DFT results

Ga2Se5 (space group C2/m)
functional: HSE
density-of-states mass of the holes in HSE06: 1.41 mₑ
complexity factor of the holes in HSE06: 5.2
hole mass in HSE06, in the lightest direction: 0.22 mₑ
hole mass in HSE06, in the heaviest direction: 3.93 mₑ
least vertical distance from the holes' band to the next, near its edge, in HSE06: 0.37 eV
assured complexity factor of the holes in HSE06: 5.1

Ga5As3S3 (space group Pmm2)
functional: HSE06 with spin-orbit coupling where it matters, at 300 K
density-of-states mass of the holes in HSE06: 0.91 mₑ